Within HSE06 hybrid DFT, Tl2CoGeO6 (#146) is found to have a maximum spin magnetic moment on a single atom of 2.722 μB.

Within DFT (PBEsol), CuNiCoSi (#216) (remark: doubtful) is found to have a maximum spin magnetic moment on a single atom of 0.000 μB and a near-EF spin polarization of -0.96 %.

Within DFT-LDA, BiCu2AgF8 (#97) is found to have a maximum spin magnetic moment on a single atom of 0.000 μB.

Within r2SCAN meta-GGA, the IrF4 (100) surface (#43) (d_slab = 9.4 Å) is found to have a maximum spin magnetic moment on a single atom of 1.421 μB.

Within r2SCAN meta-GGA, MnY2SeS3 (#166) is found to have a maximum spin magnetic moment on a single atom of 4.374 μB.

V2Zr4C3N3 (#156) was studied in HSE06 hybrid DFT, where its maximum spin magnetic moment on a single atom equals 2.005 μB.

Within PBEsol+U, Fe2HfF8 (I-42m) is found to have a maximum spin magnetic moment on a single atom of 3.761 μB.

CsTiTe2 (C2/c) was studied in r2SCAN+D3(BJ), where its maximum spin magnetic moment on a single atom equals 0.968 μB.

Within HSE06 hybrid DFT, Pt3Fe2VTi6N3 (#12) is found to have a maximum spin magnetic moment on a single atom of 2.922 μB.

Within r2SCAN meta-GGA, substitutional nitrogen on the oxygen site (site 4 of 4) in CoNa4O4 (#2) (1-in-16 replacement) (remark: not the ground state) is found to have a maximum spin magnetic moment on a single atom of 3.067 μB.

Within DFT (PBEsol), CrTmO4 (#141) is found to have a maximum spin magnetic moment on a single atom of 1.522 μB.

VAl2Cl8 (C2/c) was studied in r2SCAN+D3(BJ), where its maximum spin magnetic moment on a single atom equals 2.608 μB.

the VHfO4 (001) surface (#14) (d_slab = 14.6 Å) was studied in vdW-DF, where its maximum spin magnetic moment on a single atom equals 1.626 μB.

the HfTiCrN3 (11-20) surface (#156) (d_slab = 7.7 Å) was studied in HSE06 hybrid DFT (remark: not the ground state), where its maximum spin magnetic moment on a single atom equals 2.891 μB.

MnCuNaSe2 (#8) was studied in BEEF-vdW, where its maximum spin magnetic moment on a single atom equals 3.979 μB.

Within HSE06 hybrid DFT, substitutional nitrogen on the oxygen site (6-fold site) in Ca4O3F2 (#12) (1-in-9 replacement) (remark: doubtful: two programs disagree under PBEsol) is found to have a maximum spin magnetic moment on a single atom of 0.813 μB.